Simulation summary

r²SCAN+rVV10 predicts that Bi2GaIn in I-42d, tetragonal has a resistivity scaling figure of merit ρ0 × λ of 591.1 10⁻¹⁶ Ω m², a resistivity–mean free path product along the most favorable axis of 590.8 10⁻¹⁶ Ω m², a ρ × λ (worst-case axis) of 591.7 10⁻¹⁶ Ω m² and a transport spin polarisation Pt (negative for minority spin) of 0.00 %.
DFT (r2SCAN) predicts that RhNb2Hf2 in I4/mmm, tetragonal has a resistivity scaling figure of merit ρ0 × λ of 9.2 10⁻¹⁶ Ω m², a resistivity–mean free path product along the most favorable axis of 7.1 10⁻¹⁶ Ω m², a ρ × λ (worst-case axis) of 22.7 10⁻¹⁶ Ω m² and a transport spin polarisation Pt (negative for minority spin) of 0.00 %.
DFT (r2SCAN) predicts that Zr3N2 in R-3c, rhombohedral has a resistivity scaling figure of merit ρ0 × λ of 21.1 10⁻¹⁶ Ω m², a resistivity–mean free path product along the most favorable axis of 15.1 10⁻¹⁶ Ω m², a ρ × λ (worst-case axis) of 26.4 10⁻¹⁶ Ω m² and a transport spin polarisation Pt (negative for minority spin) of 0.00 %.
DFT (r2SCAN) gives TiScN2 in R-3m, rhombohedral a resistivity scaling figure of merit ρ0 × λ of 9.9 10⁻¹⁶ Ω m², a resistivity–mean free path product along the most favorable axis of 9.9 10⁻¹⁶ Ω m², a ρ × λ (worst-case axis) of 9.9 10⁻¹⁶ Ω m² and a transport spin polarisation Pt (negative for minority spin) of 0.00 %.